Calculated properties

formula  symmetry  case  theory  remark  result
silicon  No. 227  struck Si lattice atom, single 11.9 eV recoil along [0.69 1 -0.38] in a 144-atom cell at 0 K, 4-fold Si coordination, launched 54° from the vector to a bonded neighbour, initial line of flight passing 1.2 Å from the Si atom 4.3 Å ahead  r2SCAN molecular dynamics  -  kinetic energy of the struck atom (at 3.75 fs) 11.27 eV; kinetic energy of the struck atom (at 5.03 fs) 10.85 eV; kinetic energy of the struck atom (at 7.67 fs) 9.87 eV; kinetic energy of the struck atom (at 11.87 fs) 8.47 eV; kinetic energy of the struck atom (at 16.39 fs) 7.51 eV; kinetic energy of the struck atom (at 24.54 fs) 5.98 eV
SiGe  F-43m  recoiling Ge atom, bonded to 4 Si, 144-atom cell at 0 K, kicked along [0.17 -1 0.01], 48° from pointing at a bonded neighbour, on a line that passes 1.6 Å from the Si atom 4.3 Å ahead, one trajectory after a recoil of 18.8 eV  r2SCAN molecular dynamics  -  kinetic energy of the struck atom (at 58.5 fs) 5.51 eV; kinetic energy of the struck atom (at 89.19 fs) 0.25 eV; kinetic energy of the struck atom (at 132.49 fs) 0.15 eV; kinetic energy of the struck atom (at 196.61 fs) 0.21 eV; kinetic energy of the struck atom (at 299.43 fs) 1.64 eV; kinetic energy of the struck atom (at 445.98 fs) 0.16 eV
SiO2  -  recoiling O atom, α-quartz structure, bonded to 2 Si, 180-atom cell at 0 K, kicked along [-0.02 0.02 0.01 -1], 43° from pointing at a bonded neighbour, on a line that passes 1.1 Å from the Si atom 1.2 Å ahead, one trajectory after a recoil of 22.6 eV  r2SCAN molecular dynamics  -  kinetic energy of the struck atom (at 2.73 fs) 19.50 eV; kinetic energy of the struck atom (at 4.1 fs) 16.66 eV; kinetic energy of the struck atom (at 5.55 fs) 15.00 eV; kinetic energy of the struck atom (at 8.76 fs) 13.72 eV; kinetic energy of the struck atom (at 12.19 fs) 10.92 eV; kinetic energy of the struck atom (at 19.08 fs) 6.80 eV
SiC  P63mc  recoiling Si atom, 4H polytype, on one of the polytype's inequivalent sites, bonded to 4 C, 192-atom cell at 0 K, kicked about 3° off the line of one of its bonds, towards that neighbour, 3° from pointing at a bonded neighbour, 109° from the c axis, on a line that passes 0.1 Å from the C atom 1.9 Å ahead, one trajectory after a recoil of 22.6 eV  r2SCAN molecular dynamics  -  kinetic energy of the struck atom (at 413.35 fs) 0.03 eV
AlN  P63mc  recoiling N atom, wurtzite structure, bonded to 4 Al, 192-atom cell at 0 K, kicked about 3° off the line of one of its bonds, away from that neighbour, 68° from pointing at a bonded neighbour, 106° from the c axis, on a line that passes 1.4 Å from the N atom 4.1 Å ahead, one trajectory after a recoil of 22.6 eV  r2SCAN molecular dynamics  -  kinetic energy of the struck atom (at 2.55 fs) 21.21 eV; kinetic energy of the struck atom (at 3.83 fs) 20.01 eV; kinetic energy of the struck atom (at 5.14 fs) 18.69 eV; kinetic energy of the struck atom (at 7.88 fs) 15.50 eV; kinetic energy of the struck atom (at 11.63 fs) 10.90 eV; kinetic energy of the struck atom (at 17.96 fs) 8.29 eV
HfO2  -  recoiling O atom, monoclinic baddeleyite structure, axes a < b < c, β = 99°, bonded to 4 Hf, 192-atom cell at 0 K, kicked about 3° off [001], 50° from pointing at a bonded neighbour, on a line that passes 0.2 Å from the O atom 2.6 Å ahead, one trajectory after a recoil of 20.6 eV  r2SCAN molecular dynamics  may be off, as a trajectory didn't conserve energy well  kinetic energy of the struck atom (at 2.88 fs) 19.06 eV; kinetic energy of the struck atom (at 3.62 fs) 18.16 eV; kinetic energy of the struck atom (at 5.98 fs) 14.20 eV; kinetic energy of the struck atom (at 8.74 fs) 9.33 eV; kinetic energy of the struck atom (at 12.18 fs) 6.03 eV; kinetic energy of the struck atom (at 19.37 fs) 3.23 eV
disilicon dinitride oxide  -  struck O lattice atom, single 10.9 eV recoil event, 200-atom sinoite supercell with a > b > c at 0 K, struck atom 2-fold coordinated by Si, momentum along [0.34 -0.12 -1], at 70° to the direction of a bonded atom, initial line of flight passing 0.9 Å from the N atom 3.4 Å ahead  r2SCAN molecular dynamics  -  kinetic energy of the struck atom (at 2.94 fs) 10.04 eV; kinetic energy of the struck atom (at 3.92 fs) 9.55 eV; kinetic energy of the struck atom (at 5.91 fs) 8.53 eV; kinetic energy of the struck atom (at 9.06 fs) 6.90 eV; kinetic energy of the struck atom (at 12.5 fs) 5.08 eV; kinetic energy of the struck atom (at 19.35 fs) 2.40 eV
silicon nitride  -  struck N lattice atom, β-Si₃N₄, 182-atom supercell, T = 0 K, single 24.8 eV recoil event, site not on a 3-fold axis, coordinated by 3 Si, initial velocity ≈3° from [112̄0] and 60° from the vector to a bonded atom, N lying 2.5 Å along and 1.4 Å off the recoil line  r2SCAN molecular dynamics  -  kinetic energy of the struck atom (at 26.78 fs) 4.08 eV; kinetic energy of the struck atom (at 39.28 fs) 1.35 eV; kinetic energy of the struck atom (at 58.03 fs) 1.64 eV; kinetic energy of the struck atom (at 86.48 fs) 0.14 eV; kinetic energy of the struck atom (at 129.68 fs) 0.22 eV; kinetic energy of the struck atom (at 197.01 fs) 0.11 eV